Ag2HgI4 [I-4], neutral Ag vacancy (site 1 of 2), 35-atom cell, from the pure elements by r²SCAN => formation energy 1.04 eV
CuGa<sub>4</sub>AlO<sub>8</sub> [No. 216], neutral H interstitial, 28-atom supercell, elemental reference states by MACE-MPA-0 (machine-learned potential) => formation energy 1.64 eV
Sc<sub>3</sub>In<sub>2</sub>AlN<sub>6</sub> [No. 25], neutral Al antisite on the In site (site 2 of 2), 48-atom supercell, elemental reference states by BEEF-vdW (remark: doubtful: it includes the strain energy of another functional's geometry) => formation energy -2.60 eV
ZrO<sub>2</sub> [No. 12], neutral Zr vacancy (site 1 of 2), 36-atom cell, O-rich growth conditions by r2SCAN+D3(BJ) => formation energy 7.79 eV